Computed values

Task: estimate the PBEsol ΔSCF on r2SCAN+rVV10 geometries result for a C atom (bonded to 3 H and C; one of 6 alike) of intact adsorbed SiH2(NHtBu)2 on fluorinated (-111) surface of monoclinic HfO2 with 18.3 F atoms per nm² (coverage 0.76 per nm²) (remark: its lab check passed, but had no case like this; the surface is metastable, as it has a lower form; a bond of the surface opens).
Answer: EB(C 1s) (adsorbate-free surface E_vac = 0, calibrated to one experimental line) 289.97 eV

Task: estimate the PBEsol ΔSCF on r2SCAN+rVV10 geometries result for a C atom (in a molecule with no bond to the surface; bonded to 4 C) of intact adsorbed dicobalt hexacarbonyl tert-butylacetylene on hydroxylated α-Al2O3(0001), with 15.3 bridging OH per nm² (coverage 0.73 per nm²) (remark: its lab check passed, but had no case like this).
Answer: EB(C 1s) (adsorbate-free surface E_vac = 0, calibrated to one experimental line) 290.40 eV

Task: estimate the PBEsol ΔSCF on r2SCAN+rVV10 geometries result for a surface C atom (bonded to 3 H, and to C of the adsorbate; 0.1 Å above the adsorbate-free surface's top heavy atom) beside reacted CF3COOH (turned into C3H4F3O2 (with CH3 from the slab, on Si)) on amorphous SiO2 with 2.1 OSiMe3 and 2.1 OH per nm² (coverage 0.69 per nm²) (remark: its lab check passed, but had no case like this; one small patch, and a learned potential made the glass; the surface is metastable, as it has a lower form; other products may be lower).
Answer: EB(C 1s) (adsorbate-free surface E_vac = 0, calibrated to one experimental line) 289.87 eV